Simulation summary

[GGA-PBEsol] LuNiO3 [Pnma], +6.75% shear strain between [010] and [100]: magnetization M = 0.17 Bohr magnetons per atom
[PBEsol+SOC] RuNi2Ga [#123] (remark: doubtful): magnetization M = 0.08 Bohr magnetons per atom
[HSEsol] LaFeO3 [#167], spiral order, spins rotating in 90° steps: magnetization M = 0.00 Bohr magnetons per atom [experiment: LaFeO3 (orthorhombic perovskite, Pnma): saturation moment per atom 0.0088 μB (single crystal, in a saturating field, weak ferromagnetic moment of canted antiferromagnet, bulk)]
[HSE06 hybrid DFT] Ca3NiMnO6 [#167], -1.2% biaxial strain parallel to (11-20) (remark: not the ground state): magnetization M = 0.45 Bohr magnetons per atom
[HSE06 hybrid DFT] Ta4ReS10 [#8], in the unit cell of Ta4ReSe10: magnetization M = 0.14 Bohr magnetons per atom
[r²SCAN+rVV10] Tl2FeFCl3 [Immm] (remark: not the ground state): magnetization M = 0.57 Bohr magnetons per atom
[LAK] MgNi2Ga [#225], in the unit cell of MgPd2Ga (remark: doubtful): magnetization M = 0.32 Bohr magnetons per atom
[rev-vdW-DF2] W2V2STe7 [#156], -2% biaxial strain parallel to (0001): magnetization M = 0.14 Bohr magnetons per atom
[r2SCAN meta-GGA] BiTl2FeO6 [#1], spiral order, spins rotating in 120° steps: magnetization M = 0.00 Bohr magnetons per atom
[GGA-PBEsol] Mg2ZnCoF8 [#2], +3.38% [100]/[001] shear strain: magnetization M = 0.25 Bohr magnetons per atom
[HSE03] Pu3Sn [P4mm]: magnetization M = 0.00 Bohr magnetons per atom
[BEEF-vdW] ZrRuCo4 [#216], -1% biaxial strain parallel to (001): magnetization M = 1.07 Bohr magnetons per atom
[v2-sregTM] RbCrVCl6 [#149]: magnetization M = 0.67 Bohr magnetons per atom
[LDA (VWN)] Mn2FePtPd2 [#99], +3% axial strain along [110] at fixed cross-section (remark: not the ground state): magnetization M = 2.03 Bohr magnetons per atom
[GGA-PBEsol] MnFe3Al2 [#65], at 2 GPa: magnetization M = 0.26 Bohr magnetons per atom
[GGA-PBEsol] MnOs6Al5 [Cmmm], on the lattice of MnFe6Al5 (remark: doubtful): magnetization M = 0.17 Bohr magnetons per atom
[r2SCAN meta-GGA] Mn3ZnC2 [#194], FM spin arrangement: magnetization M = 1.20 Bohr magnetons per atom
[r2SCAN meta-GGA] PuIn2 [#65] (remark: not the ground state; doubtful: it relaxed to a cell whose proportions differ from the given one's by over 8%): magnetization M = 0.00 Bohr magnetons per atom
[LDA+U] C4MnNTe5 [C2/c]: magnetization M = 0.16 Bohr magnetons per atom
[optPBE-vdW] YCrFeCoC [#47], -3% biaxial strain parallel to (001): magnetization M = 0.27 Bohr magnetons per atom
[GGA-PBEsol] Mn3Cu [Pmmn], -2.25% uniaxial strain along [001] (remark: doubtful): magnetization M = 0.21 Bohr magnetons per atom
[GGA-PBEsol] WCo4Pt [#216]: magnetization M = 0.43 Bohr magnetons per atom
[HSEsol] Rb3MnH6 [Fm-3m]: magnetization M = 0.20 Bohr magnetons per atom
[WC] Pd2Ni2Al [I4/mmm]: magnetization M = 0.23 Bohr magnetons per atom